Simulation summary

(101) surface of α-cristobalite SiO₂ with 4.9 Q³ silanols per nm², reaction O-SiI3* + NH3 → O-SiI2(NH2)* + HI (co-reactant's ligand exchange; following O-H* + SiI4 → O-SiI3* + HI; the grafted Si is bonded to one O of the surface), in-plane supercell area of 1.63 nm² | transition-state theory on r2SCAN+rVV10 (remark: this method missed its lab check on barriers) | log10 surface reaction rate constant (s⁻¹, from the adsorbed state, 300 °C) 8.8 | log10 surface reaction rate constant (s⁻¹, from the adsorbed state, 400 °C) 9.7
uncovered Cu(111) substrate, one impact of a neutral 50 eV Ar atom, θi = 30° from the normal, impact parameters b1 = 0.44 Å and b2 = 1.77 Å (both top-layer Cu), Ts = 0 K, depth = 0 at the topmost host atom, negative above | r2SCAN molecular dynamics (remark: one trajectory, not a mean) | lattice kinetic energy of the slab at time 23.6 fs 13.50 eV | lattice kinetic energy of the slab at time 32.6 fs 29.33 eV | lattice kinetic energy of the slab at time 48.4 fs 26.07 eV | lattice kinetic energy of the slab at time 64.5 fs 19.72 eV | lattice kinetic energy of the slab at time 72.5 fs 20.13 eV | lattice kinetic energy of the slab at time 88.5 fs 17.15 eV
short-circuited TiN(111)/Al₀.₈₆B₀.₁₄N(0001)/TiN(111) capacitor with a wurtzite film and N-terminated electrodes, 8-cation-layer film, minority cations ordered in zigzag chains, rocksalt TiN electrodes strained to the film lattice, monodomain | r2SCAN+rVV10 (remark: this method missed its lab check; an electrode reconstructed; an interface reacted; includes any change in the interface's bonding) | change in electron Schottky barrier height on polarization reversal (P away from minus toward the electrode) 0.03 eV | λ_eff 0.001 Å
CH₂CNH on the Ni/Si-terminated NiSi(010) surface (b < a < c setting) | detailed balance with unit sticking on r2SCAN+rVV10//rev-vdW-DF2 (remark: the same calculation in rev-vdW-DF2 missed its lab check on binding energies) | log10 of the desorption rate constant in s⁻¹ at 200 °C -15.2 | log10 of the desorption rate constant in s⁻¹ at 300 °C -9.4 | log10 of the desorption rate constant in s⁻¹ at 400 °C -5.3
interstitial H near the interface between nitrided SiO₂ and the (112̄0) face of 4H-SiC, 6.8 Å into the 4H-SiC from interface 2, bonded to 1 C at charge +1, bonded to 4 Si at charge -1, Fermi level at the VBM of 4H-SiC, against H2 molecules | HISS (remark: one site in one model; its depth differs with its charge; not checked against measurements) | ΔHf (q = -1) 4.68 eV
cleavage of HCOOH* into COOH* and H* on the (111) face of rhodium predosed with 2.5 Me-amd per square nanometre, 1.57 nm² cell, Me-amd: N,N'-dimethylacetamidinate | harmonic transition-state theory on rev-vdW-DF2 (remark: this method missed its lab check on clean surfaces' barriers; the barrier may be too high, as the path starts above the reactants' lowest state; any barrier to entering the layer is left out) | log10 of the reactive uptake coefficient at 300 °C, excluding site blocking by the layer -0.2
non-crystalline In–Ga–Zn oxide with [In]:[Ga]:[Zn] = 1:1:2, O atom (neighbours Zn at 1.96 Å (which has 4 O), In at 2.03 Å (4 O), In at 2.07 Å (5 O)), defect-free, melt-quenched sample 8, broadened by 1 eV, energy scale aligned to the experimental peak of ZnO | LAK with a full core hole on r2SCAN geometries (remark: such values missed their lab check; a learned potential made the glass) | E_onset (O K-edge, σ = 0.25 Mb) 530.72 eV | O K-edge XAS centroid (528–548 eV) 538.25 eV | photon energy of the 1st of 3 absorption maxima at the oxygen K edge 532.6 eV | energy position of oxygen K-edge XANES peak 2 of 3 538.2 eV | energy position of peak 3 of 3 in the O K-edge absorption spectrum 545.2 eV
hydroxylated α-Al₂O₃(11̄02) (4.1 terminal OH/nm², 4.1 bridging OH/nm²), band of the O-H stretch of OH bonded to Al and Hf (the lower in wavenumber of 2 such; one mode per cell) at the reacting site after the step O-H* + HfCl4 → O-HfCl3* + HCl, in-plane cell area of 1.2 nm² | rev-vdW-DF2 (remark: such values missed their lab check in r2SCAN+rVV10; the product may have lower forms) | ν̃_harm 3558 cm-1
non-crystalline In–Ga–Zn oxide with [In]:[Ga]:[Zn] = 3:2:1, O atom (bonded to 3 In and 1 Ga; 3.65 Å from the defect) at interstitial H (charge -1; as H on metal; nearest metals In at 1.8 Å, In at 1.9 Å, Ga at 2.9 Å, Ga at 3.0 Å and Ga at 3.1 Å) | r2SCAN (remark: such values missed their lab check; a learned potential made the glass; usually not the lowest form at this charge; includes a lasting rearrangement of the glass) | ¹⁷O C_Q 2.17 MHz | EFG asymmetry parameter η 0.65
monoclinic HfO₂ [P2₁/c, #14], hafnium-site zirconium paired with hafnium-site tantalum, charge -1, spin 1, about C1 symmetry, nucleus: Hf with 7 O at 2.06 to 2.25 Å, 3.39 Å from the atom with the most spin | PBEsol on HSE06 geometries (remark: hardly checked against measurements for such a metal; the isotropic part lacks core polarization) | ¹⁷⁷Hf Fermi contact hyperfine interaction 10.2 MHz | ¹⁷⁷Hf dipolar HFC A_dip (A∥ = A_iso + 2A_dip) -0.20 MHz
Sr-doped t-HfO₂ (P42/nmc) with 3.12% cation substitution, 1.56% charge-compensating and 1.56% uncompensated O vacancies per O site, zero pressure, one Hf₃₁SrO₆₂ SQS | LDA (remark: not checked against measurements; the tetragonal cell is distorted, and is tetragonal only on average) | smallest of the three pseudocubic lattice parameters 5.035 Å | pseudocubic lattice parameter bpc, with apc ≤ bpc ≤ cpc 5.037 Å | longest pseudocubic lattice parameter 5.086 Å
Zn 2-atom cluster on dimerized Si(100)-(2×1) carrying a single H on every dimer atom, most stable configuration found, no reaction with the surface | r2SCAN+rVV10 (remark: this method missed its lab check) | Eb/n relative to isolated adatoms (positive = attractive) 0.11 eV | energy required to detach a single atom from the cluster onto the bare surface as an isolated adatom 0.23 eV | energy per atom relative to the bulk metal 1.30 eV | per-atom atomization energy of the supported cluster, to free atoms and the bare surface 0.39 eV
conversion of adsorbed Ru(acac)3 into adsorbed Ru(acac)2 plus adsorbed acac on Ru(0001) covered beforehand with 5.7 NH per nm², 1.59 nm² cell, acac: acetylacetonate | harmonic transition-state theory on r2SCAN+rVV10//rev-vdW-DF2 (remark: the same calculation in rev-vdW-DF2 missed its lab check on clean surfaces' barriers; the barrier may be far too high, as the path may not begin at the reactant's lowest pose; DFT didn't follow the whole path; may be too fast, as any rise to the separated fragments isn't counted) | log10 of the forward rate coefficient in s⁻¹ at 200 °C 2.7 | log10 of the forward rate coefficient in s⁻¹ at 300 °C 4.4 | log10 of the forward rate coefficient in s⁻¹ at 400 °C 5.5
Σ3 (112)[11̄0] symmetric tilt grain boundary in fluorite CoSi₂ with W at the Co site, solute coverage 0.96 atoms/nm² | r2SCAN (remark: not checked against measurements) | energy of segregation from the same kind of site in bulk CoSi₂ to the most stable site (negative if bound) -1.22 eV
short-circuited metal-insulator-metal stack (metal: Mo(110), insulator: wurtzite Al₀.₆₇Sc₀.₃₃N(0001)), 8 cation planes thick, ordered alloy with zigzag chains of the rarer cation, bcc Mo strained to fit the film, abrupt single-domain model, with W in place of the metal of the electrode's first plane at its top interface | LDA on r2SCAN+rVV10 geometries (remark: not checked against measurements) | shift in the average of the top and bottom electron barriers on switching the polarization from down to up 0.07 eV | net energy change on reversing the polarization from down to up -0.22 J/m²
non-crystalline In–Ga–Zn oxide with [In]:[Ga]:[Zn] = 2:3:1, O atom (bonded to 2 In, 1 Ga and 1 Zn; 3.89 Å from the defect) at interstitial H (charge +1; as a hydroxyl; nearest metals Zn at 2.5 Å, In at 2.7 Å, Zn at 2.7 Å, In at 2.8 Å and Ga at 3.1 Å) | r2SCAN (remark: such values missed their lab check; a learned potential made the glass; includes a lasting rearrangement of the glass) | ¹⁷O C_Q 3.69 MHz | EFG asymmetry parameter η 0.84
rhombohedral AlLaO₃ [R3̄c, #167], aluminum-site hafnium, net charge +1 e | r2SCAN (remark: such values missed their lab check, which had only other elements) | ΔEB(La 3d) relative to the perfect crystal (initial state, mean of 8 atoms 3.4 Å from the defect centre) 0.17 eV | Al 2p binding energy shift relative to defect-free bulk in the initial-state approximation (single atom 3.8 Å from the defect centre) 0.01 eV | Al 2p binding energy shift relative to defect-free bulk in the initial-state approximation (single atom 5.4 Å from the defect centre) 0.09 eV
h-BN [P6₃/mmc, #194], hydrogen interstitial defect paired with boron-site magnesium, at the measured lattice, charge -1, spin 1/2, about Cs symmetry, nucleus: N with 3 B at 1.43 to 1.48 Å, 1.48 Å from the atom with the most spin, mean of 2 alike | HSE06 (remark: this charge is never the stable one) | integrated p spin density inside the atomic PAW sphere 0.017 electrons
elementary step AlH(CH₃O)* → AlH* + CH₃O* on the Al-terminated D0₂₃-ZrAl₃(110) slab | harmonic transition-state theory on r2SCAN+rVV10//rev-vdW-DF2 (remark: the same calculation in rev-vdW-DF2 missed its lab check on barriers) | log10 of the forward rate coefficient in s⁻¹ at 200 °C 5.9 | log10 of the forward rate coefficient in s⁻¹ at 300 °C 7.0 | log10 of the forward rate coefficient in s⁻¹ at 400 °C 7.8 | log₁₀(k_−1/s⁻¹), reverse step, per site with θ = 1 for each reacting adsorbate, T = 300 °C 7.5
4H-SiC [P63mc], F on C's site next to N on C's site, 4H polytype, charge -1, C1 symmetry | PBEsol at r2SCAN's lattice | defect bond length d_F-Si (shortest) 1.659 Å | ⟨d(N–Si)⟩ over 2 Si neighbors of the defect N 1.755 Å
Mo(CH₂CHCHCH₂)₃(ads) → Mo(CH₂CHCHCH₂)₂(ads) + CH₂CHCHCH₂(ads) on Mo(110) | r2SCAN+rVV10//rev-vdW-DF2 (remark: the same calculation in rev-vdW-DF2 missed its lab check; the barrier may be far too high, as the path may not begin at the reactant's lowest pose; no saddle, as the path falls straight to the products) | E_max(proposed path) − E(adsorbed reactant) 1.44 eV
gas-phase dissociative ionization e⁻ + Se(NH2)(NEt2) → Se(NH2) + NEt2⁺ (rearranged) + 2 e⁻ | CCSD(T)//ωB97X-D3(BJ) (remark: not checked against measurements) | thermochemical threshold at 0 K 7.13 eV
N-doped m-ZrO₂ (P21/c), 3.12% of anion sites substituted, with 1.56% compensating O vacancies, epitaxially matched to polar-phase (111) at 0% in-plane biaxial strain, oriented to minimize its own energy, Zr₃₂O₆₁N₂ cell | r2SCAN (remark: not checked against measurements; the monoclinic phase is strongly distorted) | energy above the polar Pca2_1 film 26.3 meV per formula unit
Ir growth on Ir(211) by thermal ALD with sequential exposures to Ir(hexafluoroacetylacetonate)(CO)₂ and HCOOH, doses: 10 Pa for 2 s then 100 Pa for 10 s, with 5 s purges, hfac: hexafluoroacetylacetonate | a mean-field microkinetic model on optB88-vdW//rev-vdW-DF2 (worse than guessing on published processes) (remark: this model missed its lab check; every site acts as a step edge in the model; the precursor already loosens a ligand as it lands; the model has no sink for the precursor's carbon, so any that stays limits growth) | minimum temperature of the ALD window, scanned from 50 to 400 °C 375 °C